Q: What does r2SCAN+rVV10 give for the reaction O-H* + GaMe3 → O-GaMe2* + CH4 (GaMe3 = trimethylgallium) at a full inhibitor layer of (dimethylamino)trimethylsilane (bound by SiMe3(NMe2) + H* → SiC3H9* + C2H7N; 2.8 per nm²) on a-SiO2 (4.1 OH/nm²) (surface cell area 1.45 nm²) (remark: one patch of a glass that a learned potential made; the slab has a lower form)?
A: The H–C distance of the forming or breaking bond in the activated complex is 1.36 Å, the Ga–O distance of the forming or breaking bond in the activated complex is 2.22 Å, the O–H distance of the forming or breaking bond in the activated complex is 1.25 Å and the Ga–C distance of the forming or breaking bond in the activated complex is 2.16 Å.